We ran GGA-PBE on Th2PuAl2 [P4/mbm] and found that its calculated density is 9.34 g/cc, its decomposition energy (negative if stable) is 132 meV atom⁻¹, its E<sub>coh</sub> per atom is 4.70 eV per atom and its DOS at E<sub>F</sub> is 2.29 per eV per atom.
When Mn<sub>2</sub>VF<sub>6</sub> [P-31m] is calculated with r²SCAN, the calculated density is 4.09 g/cc, the decomposition energy (negative if stable) is 38 meV atom⁻¹ and the E<sub>coh</sub> per atom is 4.73 eV per atom.
When potassium aurate [Pmmm] is calculated with the RPA on formation and cohesion (on PBEsol's orbitals), the formation energy from exact exchange plus RPA correlation (EXX+RPA) is -0.85 eV per atom and the RPA atomization energy per atom is 3.06 eV per atom.
We ran r2SCAN+U on Co<sub>7</sub>O<sub>8</sub> [I-4m2] and found that its net magnetic moment μ is 0.5 μ_B/atom.
We ran HSE on K<sub>2</sub>AgF<sub>6</sub> [C2/m] and found that its calculated E<sub>gap</sub> is 2.3 eV.
When lead palladium oxide [Imma] is calculated with HSE, the calculated direct band gap is 1.70 eV, the calculated density is 9.43 g/cc and the decomposition energy (negative if stable) is 8 meV atom⁻¹.
We ran r2SCAN+rVV10 on Zr<sub>5</sub>Sb<sub>4</sub> [P6<sub>3</sub>/mcm] and found that its average volume per atom is 22 Å³ per atom.
When YNb2Mo2Fe8 [P6/mmm] is calculated with r²SCAN, the average volume per atom is 14 Å³ per atom.
We ran GGA-PBE on Sr4Bi2O [I4/mmm] and found that its net magnetic moment μ is 0.0 μ_B/atom.
When Na<sub>3</sub>YbF<sub>6</sub> [R-3] is calculated with r²SCAN, the net magnetic moment μ is 0.1 μ_B/atom.
When ThNiSn [Pnma] (NM calculation) is calculated with r²SCAN, the calculated density is 10.34 g/cc, the E<sub>coh</sub> per atom is 5.21 eV per atom and the DOS at E<sub>F</sub> is 0.363 per eV per atom.
We ran r²SCAN on V<sub>2</sub>OsC [P6<sub>3</sub>/mmc] and found that its net magnetic moment μ is 0.0 μ_B/atom.
When Cr<sub>2</sub>NbVO<sub>8</sub> [Imm2] is calculated with r2SCAN+U, the calculated E<sub>gap</sub> is 0.7 eV.
We ran r2SCAN+rVV10 on CsFeSnS3 [Cmcm] and found that its average volume per atom is 28 Å³ per atom.
When OsOBr [P2/c] is calculated with r2SCAN+rVV10, the calculated E<sub>gap</sub> is 0.2 eV.
We ran r2SCAN+U on LiVSiO<sub>4</sub> [Imma] and found that its net magnetic moment μ is 0.0 μ_B/atom.
We ran r²SCAN on Lu<sub>3</sub>Mn<sub>2</sub>CoSi<sub>3</sub> [P4/nmm] and found that its net magnetic moment μ is 0.0 μ_B/atom.
When TlAuSe<sub>2</sub> [P4/mbm] is calculated with r2SCAN+rVV10, the net magnetic moment μ is 0.0 μ_B/atom.
When NaNiRuO4 [Pm] is calculated with r2SCAN+U, the heat of formation is -1.4 eV per atom.
When SrMgSi [Pnma] is calculated with r²SCAN, the average volume per atom is 25 Å³ per atom.
When CaFeOS [P63mc] is calculated with PBEsol+U+V (U and V by linear response), the largest magnetic moment on any atom calculated with PBEsol+U+V is 3.07 μB.
We ran a study of an altermagnet's splitting in HSE06 (with r2SCAN+rVV10's k-mesh correction) on BaSrFe2O5 [C2] (remark: from a coarse k-mesh) and found that its HSE06-calculated average altermagnetic (AM) splitting of opposite-spin bands is 0.065 eV.
When KPdS<sub>2</sub> [C2/m] is calculated with r2SCAN+rVV10, the net magnetic moment μ is 0.0 μ_B/atom.
When HfPtSi [P2<sub>1</sub>/m] is calculated with r²SCAN, the heat of formation is -1.2 eV per atom.
We ran r²SCAN on LaMnSb [P4/nmm] and found that its net magnetic moment μ is 1.1 μ_B/atom.
We ran HSE on LiAlP<sub>2</sub>S<sub>6</sub> [C2/c] and found that its calculated E<sub>gap</sub> is 3.7 eV.
When Ni<sub>3</sub>Al<sub>6</sub>Si [R-3m] is calculated with GGA-PBE, the average volume per atom is 14 Å³ per atom.
When Na<sub>5</sub>IO<sub>6</sub> [C2/m] is calculated with GGA-PBE, the calculated E<sub>gap</sub> is 1.9 eV.
When Be<sub>4</sub>CrO<sub>5</sub> [P4<sub>2</sub>/mmc] is calculated with r2SCAN+U, the largest atom-resolved magnetic moment is 2.77 μB, the magnetization is 0.00 T and the magnetic energy difference ΔE = E<sub>other</sub> − E<sub>FM</sub> (lowest-energy other order) is -489 meV per magnetic atom.
We ran r2SCAN+rVV10 on Hg<sub>2</sub>SiTe<sub>4</sub> [I-42m] and found that its calculated offset of the lowest direct gap above the band gap E<sub>g</sub> in a free-standing single layer is 0.34 eV, its single-layer E<sub>vac</sub> − E<sub>VBM</sub> (E<sub>vac</sub> − E<sub>F</sub> for a metal) is 5.58 eV, its ΔE<sub>vac</sub> across an isolated layer is 0.00 eV, its calculated band gap increase from bulk to freestanding monolayer is 1.04 eV and its net magnetic moment per unit area of a freestanding monolayer is 0 μB per nm².
We ran r²SCAN on CsNi<sub>3</sub>In<sub>5</sub> [P6/mmm] and found that its average volume per atom is 26 Å³ per atom.
When BeInAlTe<sub>4</sub> [I-4] is calculated with HSE, the calculated E<sub>gap</sub> is 1.8 eV.